First-principles data

Task: estimate the r2SCAN+rVV10 result for the etch step (*O)3SiF + CH2F2(g) → (*O)2SiF2 + *OCH2F (CH2F2 breaking the Si-O back bond) on hydroxylated (101) surface of α-cristobalite SiO$_{2}$ with 4.9 single silanol groups nm⁻² (in-plane supercell area: 1.63 nm2).
Answer: Si-F distance at the transition state (a bond that the reaction forms) 1.68 Å, O-C distance at the transition state (a bond that the reaction forms) 2.32 Å, F-C distance at the transition state (a bond that the reaction breaks) 2.37 Å, Si-O distance at the transition state (a bond that the reaction breaks) 1.74 Å and lower bound on the transition state's imaginary frequency 177 cm-1

Q: What does r2SCAN+rVV10 give for the etch step (*Si)SiF3 + *Ge-F → *Si + *Ge + SiF4(g) (SiF4 leaving, with a neighbour's F; once the site has reacted with 2 F2; Ge in place of one of the site's Si neighbours) on Si(100)-(2×1), with one F on each dimer atom (1.18 nm² cell)?
A: The Si-F distance at the transition state (a bond that the reaction forms) is 1.66 Å, the Ge-F distance at the transition state (a bond that the reaction breaks) is 2.20 Å, the Si-Si distance at the transition state (a bond that the reaction breaks) is 2.73 Å and the lower bound on the transition state's imaginary frequency is 96 cm-1.

Task: estimate the r2SCAN+rVV10 result for the etch step (*Ge)2SiF2 + HF(g) + H2O(g) → (*Ge)SiF3 + *GeH + H2O(g) (HF breaking the Si-Ge back bond, with H2O as the proton's relay; once the site has reacted with 1 HF) on Si$_{0.5}$Ge$_{0.5}$(100)-(2×1) surface, each dimer atom capped by one H (1.22 nm² cell, Si site starting with 1.60 and 1.60 Å bonds to F and 2.37 and 2.37 Å bonds to Ge) (remark: one random arrangement of the alloy; the saddle covers only a later part of the step).
Answer: Si-F distance at the transition state (a bond that the reaction forms) 1.62 Å, O-H distance at the transition state (a bond that the reaction forms) 0.99 Å, Ge-H distance at the transition state (a bond that the reaction forms) 2.01 Å, F-H distance at the transition state (a bond that the reaction breaks) 2.65 Å, O-H distance at the transition state (a bond that the reaction breaks) 1.09 Å and Si-Ge distance at the transition state (a bond that the reaction breaks) 3.00 Å

Q: What does r2SCAN+rVV10 give for the etch step (*N)SiF3 + COF2(g) → *N(COF) + SiF4(g) (COF2 breaking the last Si-N back bond; once the site has reacted with 2 HF) on amorphous Si3N4 with 4.3 F and 4.3 NH per nm² (at the Si that starts bonded to F at 1.57, F at 1.58, F at 1.58 and N at 1.67 Å, whose 1.67 Å bond breaks, 1.16 nm² cell) (remark: one patch of a glass that a learned potential made; one site of one small amorphous model; the surface is metastable, as it has a lower form)?
A: The Si-F distance at the transition state (a bond that the reaction forms) is 1.98 Å, the N-C distance at the transition state (a bond that the reaction forms) is 1.84 Å, the F-C distance at the transition state (a bond that the reaction breaks) is 1.49 Å, the Si-N distance at the transition state (a bond that the reaction breaks) is 1.81 Å and the lower bound on the transition state's imaginary frequency is 284 cm-1.